{"compound": "Ni7Cu", "space_group": "Fm-3m", "method": "HSE06", "remark": "doubtful", "density of states within about 0.2 eV of the Fermi energy [states/eV per atom]": 0.289}
{"compound": "V6ZnAu", "space_group": "Pm-3", "method": "LDA", "density of states within about 0.2 eV of the Fermi energy [states/eV per atom]": 1.809, "largest atomic spin magnetic moment [μ_B]": 0.000, "spin polarisation near the Fermi level [%]": 2.93}
{"compound": "ZnGa4P4S", "space_group": "R3m", "system": "+1.5% biaxial (11-20) strain at constant perpendicular cell length", "method": "r2SCAN", "lowest optical phonon frequency at Γ (imaginary shown as negative) [cm⁻¹]": 57.68, "mean electronic dielectric constant ε∞": 8.664, "mean long-wavelength refractive index": 2.943}
{"compound": "LiNbO3-type ZnTiO3", "space_group": "R3c", "system": "-3% uniaxial strain along [0001]", "method": "PET-OMAD-S+D3(BJ) (machine-learned potential)", "E_strained − E_unstrained [meV/atom]": 5.525, "uniaxial stress (tension positive) [GPa]": -5.815}